formula; case; functional; remark; result
α-cristobalite SiO2(101) with a single-silanol density of 4.9 nm⁻²; band of the O-H stretch of OH bonded to Si (one mode per cell) at the reacting site before the step O-Ru(C5H5)* + HCOOH → O-Ru(O2CH)* + CpH (earlier: RuCp2 binds at O-H and loses Cp as CpH), 1.6 nm² surface cell; PBEsol; -; d_avg of the bonds involved in the stretching mode 0.978 Å
bare m-HfO2(-111) surface; "Si atom (in C3H9OSi; bonded to O and 3 C) of reacted SiMe3(OH) (split into C3H9OSi (on Hf) and H (on O)), surface concentration Γ = 0.76 nm⁻²"; r2SCAN on r2SCAN+rVV10 geometries; other products may be lower; "atoms-in-molecules (AIM) charge on Si in the ground state 2.91 e; q_Bader(Si) with the core hole (hole charge included) 2.29 e; gain in QTAIM electron population of the adsorbate due to the core hole (exaggerates the charge transfer) 0.16"